According to TASK, KNa₂SbO₄ (I-42m) has a calculated lowest direct bandgap of 4.739 eV.
According to PBEsol, K₃RbSnGeAs₄ (P1) has a polycrystalline P-wave velocity of 2.978 km s⁻¹, a transverse wave speed cT in a polycrystalline solid of 1.521 km s⁻¹ and an elastic-constant Debye temperature TD of 159.0 K.
According to r2SCAN+rVV10, CoAgSn₂ (P-3m1) has a heat of formation of 0.1 eV/atom.
At the r2SCAN level, MgCd₂O₃ (Cc) (remark: doubtful) shows an orientationally averaged electronic relative permittivity εr,∞ of 4.457 and an orientationally averaged refractive index in the long-wavelength limit of 2.111.